First-principles data

We ran LDA on monoclinic C2H12N12O4 in C2/c (P = 3 GPa) and found that its computed band gap is 1.77 eV.

When tetragonal Fe5Mn2Ti in I4/mmm (P = 10 GPa) is calculated with MS-PBEl (remark: doubtful), the computed band gap is 0.00 eV.

We ran HISS+SOC on monoclinic AlPd2Ge in P21/c and found that its computed band gap is 0.00 eV.

When monoclinic Pb3Sn3S2Te4 in Pm (-1% uniaxial strain parallel to [100]) is calculated with HSE06, the computed band gap is 0.33 eV.

When tetragonal Ag2Mg3P2S in P4/mmm (P = 12 GPa) is calculated with LAK, the computed band gap is 0.00 eV.

When tetragonal Ru2CeAs2 in I4/mmm is calculated with HSE06, the computed band gap is 0.00 eV.

We ran HSE06 on tetragonal Ag4Mg2Ca in I4/mmm (lattice parameters set to BaMg2Ag4 values) and found that its computed band gap is 0.00 eV.

We ran HSE06 on trigonal MgRaSbH in P3m1 (lattice parameters set to RaMgAsH values) and found that its computed band gap is 2.37 eV.

When trigonal Nb3TiS4Se4 in P3m1 (P = 3 GPa) is calculated with HISS, the computed band gap is 0.00 eV.

When trigonal CrCdKBr6 in P312 is calculated with HLE17, the computed band gap is 1.62 eV.

We ran r²SCAN on monoclinic Ni4Au3 in C2/m (lattice parameters set to Rh3Ni4 values) and found that its computed band gap is 0.00 eV.

We ran HISS on tetragonal BiGd4SbS4 in P4/mmm and found that its computed band gap is 0.00 eV.

When triclinic ZnMnF4 in P-1 is calculated with PBEsol+DMFT (remark: not the ground state), the computed band gap is 5.22 eV.

We ran PBEsol on monoclinic InAg6Ni3Sb in Cm and found that its computed band gap is 0.00 eV.

We ran r²SCAN on orthorhombic CrAs2 in Pnn2 and found that its computed band gap is 0.00 eV.

We ran HSE06 on orthorhombic NiPt2Fe3Mn2 in Pmm2 (P = 9 GPa) (remark: not the ground state; doubtful: it relaxed to a cell whose proportions differ from the given one's by over 8%) and found that its computed band gap is 0.00 eV.

When trigonal Sn4ZrS7Se3 in P3m1 is calculated with r2SCAN+rVV10, the computed band gap is 0.87 eV.

We ran PBEsol on trigonal Fe2NbCa3S9 in P-3m1 and found that its computed band gap is 0.00 eV.

We ran PBEsol on orthorhombic NiPtFe4 in Cmmm (+1.6% biaxial strain parallel to (001), zero out-of-plane strain) and found that its computed band gap is 0.00 eV.

We ran rVV10 on triclinic C8H20Cu2I2N4S4 in P-1 (P = 1 GPa) and found that its computed band gap is 1.95 eV.

We ran HSE06 on tetragonal AgGdSe2 in I41md (P = 3 GPa) and found that its computed band gap is 1.03 eV.

When tetragonal HfCdN2 in I41/amd is calculated with HSE06, the computed band gap is 1.61 eV.

When tetragonal Al4AgCo3 in P4/mmm (P = 3 GPa) is calculated with LDA, the computed band gap is 0.00 eV.

When rhombohedral Bi6TeO12 in R-3 is calculated with MS2, the computed band gap is 2.34 eV.

When rhombohedral WY6O12 in R-3 is calculated with evGW0@PBEsol, the computed band gap is 5.23 eV.

When CH3F2NOS in P-1 is calculated with LDA, the computed band gap is 5.06 eV.

We ran HSE06 on triclinic Hg2Cu4SiGeS4Se4 in P1 (ε_biax = -2.4% in the (010) plane) and found that its computed band gap is 1.13 eV.

When monoclinic Al5Cu2NiRu2 in Cm is calculated with optB86b-vdW, the computed band gap is 0.00 eV.

When Ta5VAu2 in P-4m2 is calculated with MS-B86bl, the computed band gap is 0.00 eV.

When tetragonal AlNiFe2C in P4/mmm is calculated with PBEsol, the computed band gap is 0.00 eV.

When ZnP2 (β) is measured, the band gap is 1.6 eV (single crystal, direct, forbidden transition, E perpendicular to c, optical absorption). We ran r²SCAN on rhombohedral ZnP2 in R3m and found that its computed band gap is 0.00 eV.

When monoclinic TiNaSe4 in P21/c is calculated with PBEsol, the computed band gap is 0.81 eV.